Computed values

the reaction Ru(chd)(CO)* → Ru(chd)* + CO* on Ru(0001), chd: 1,3-cyclohexadiene by r2SCAN+rVV10//rev-vdW-DF2 (remark: the same calculation in rev-vdW-DF2 missed its lab check) => ETS − EIS, with the adsorbed reactant as initial state 0.62 eV